Calculated properties

Within HLE16, Mg5ZnO6 in P-4m2 is found to have a calculated direct band gap of 4.711 eV. Within DFT (PBEsol), the Ti_Ba defect in ZrBaO3 in I4/mcm, #140 (site fraction 1/6) is found to have a substitution energy E_sub of 3.6 eV. The (001) surface of RhPt3In in Cmcm (5.9 Å film) was studied in MACE-MPA-0 (machine-learned potential), where its γ_surf equals 1.7 J m⁻². Within HSE06 hybrid DFT, the Co_Al defect (6-fold site) in mullite-type Al4Bi2O9 (site fraction 1/8) is found to have a calculated maximum gap around the Fermi energy of 3.906 eV and a calculated ε(lowest unoccupied) − ε(highest occupied) of 3.906 eV. Within DFT-LDA, a (110) slab of CoMoVTi in F-43m, #216 (thickness t = 8.4 Å) (remark: doubtful: it includes the strain energy of another functional's geometry) is found to have a γ_surf of 3.0 J m⁻². Within WC, a (100) slab of Rb5ClI4 in Immm, #71 (thickness t = 10.0 Å) is found to have an EA of 1.2 eV. Within DFT (PBEsol), W2VSi6 in C222, #21 is found to have an E_form of -0.5 eV/atom. Bi substituting for Te (site 4 of 4) in Pb4SnSTe4 in Cm (1 in 12) was studied in optB86b-vdW (remark: doubtful: it includes the strain energy of another functional's geometry), where its substitution energy E_sub equals 1.5 eV. Within DFT (PBEsol), the (110) surface of Sc2IrAg in Fm-3m (4.6 Å film) is found to have a γ_surf of 1.3 J m⁻². Within DFT (PBEsol), the In_Nb defect in fergusonite NbLaO4 (site fraction 1/4) is found to have a total magnetization of the cell of 2 μB and a maximum spin magnetic moment on a single atom of 0.424 μB. Within r2SCAN meta-GGA, the neutral V_Os defect in OsThSi3 in I4mm, #107 (25-atom supercell, referenced to the pure elements) is found to have a defect formation enthalpy ΔH_f of 3.1 eV. Zn5PtLa6 in C2/m, #12 was studied in AM05, where its DOS near E_F (about ±0.4 eV) equals 0.853 states/eV per atom. Within DFT-LDA, a neutral Zr-on-In antisite in Zr3InCN in P-3m1 (36-atom cell, from the pure elements) (remark: doubtful: it includes the strain energy of another functional's geometry) is found to have a defect formation enthalpy ΔH_f of 1.3 eV. Within r2SCAN+D3(BJ), Ti substituting for Y (site 2 of 2) in CaY2ZrO6 in R3 (1 in 8) is found to have a substitution energy E_sub of 2.7 eV. Ti2Ag3 in I4/mmm was studied in r2SCAN meta-GGA, where its average volume per atom equals 17 Å^3/atom. PbAuPt2La4 in Pmm2, #25 was studied in HSE06 hybrid DFT, where its DOS near E_F (about ±0.4 eV) equals 0.624 states/eV per atom.